Calculated properties

## In<sub>2</sub>Ga<sub>4</sub>AsP<sub>3</sub>Sb<sub>2</sub> (C2)
PBEsol+SOC results
remark: doubtful: the gap is so narrow that the bands may be crossed or inverted
calculated smallest direct gap: 0.061 eV

## B5P2AsBi2 (C2), at 10 GPa
GW (G0W0@r2SCAN) results
calculated smallest direct gap: 2.124 eV

## CdGa4P4Se (R3m), +1% uniaxial strain along [0001], other dimensions held
GW (G0W0@PBE) results
calculated smallest direct gap: 1.975 eV

## Mg<sub>2</sub>Cd<sub>3</sub>S<sub>3</sub>Se<sub>2</sub> (R3m), +1.5% biaxial strain in the (0001) plane
r2SCAN+rVV10 results
calculated smallest direct gap: 1.436 eV

## hexagonal Mg<sub>3</sub>BN<sub>3</sub>
SCAN0 results
calculated smallest direct gap: 3.402 eV

## Mg3BeSeTe3 (Pmm2)
mBJ results
calculated smallest direct gap: 3.078 eV

## BaZnTe2O7 (Ama2), -2% biaxial strain in the (001) plane
DD-r2SCANH results
calculated smallest direct gap: 4.846 eV

## NaLiGeF<sub>6</sub> (P312)
HSE results
calculated smallest direct gap: 9.036 eV

## P<sub>2</sub>OS<sub>2</sub> (Cmc2<sub>1</sub>), on the lattice of As2OS2
rVV10 results
calculated smallest direct gap: 0.857 eV

## PbGe<sub>2</sub>SeTe<sub>2</sub> (P3m1)
HSE results
calculated smallest direct gap: 1.038 eV

## ZnO (I4cm)
DD-r2SCANH results
calculated smallest direct gap: 3.231 eV
lab value: ZnO (P63mc): band gap 3.35 eV (300 K)

## LuSeF (P6<sub>3</sub>/mmc)
HSE results
calculated smallest direct gap: 2.921 eV